We ran r2SCAN-L on TiRu₂Pt [P4/mmm] and found that its electronic density of states near the Fermi level (within about 0.2 eV) is 1.016 states/eV per atom and its average v_F is 4.118 10⁵ m/s.

When GeCO₄ [I-4] is calculated with r2SCAN meta-GGA, the c33 is 110.0 GPa, the c44 is 52.43 GPa, the Poisson's ratio (Voigt–Reuss–Hill average) is 0.245, the polycrystalline longitudinal sound velocity is 5.659 km/s, the transverse elastic wave velocity in the polycrystal is 3.287 km/s and the elastic Debye temperature θ_D is 488.4 K.

We ran GFN1-xTB (tight binding) on ordered PtSe₀.₁₂₅S₀.₈₇₅ [P1] (+1.6% uniaxial strain along [010], other dimensions held) and found that its elastic strain energy is 2.309 meV/atom and its tension-positive uniaxial stress is 2.543 GPa.

When Zn₃Sb₂ [C2/m] (-2.4% biaxial strain in the (010) plane) is calculated with r2SCAN-L, the electronic density of states near the Fermi level (within about 0.2 eV) is 0.040 states/eV per atom.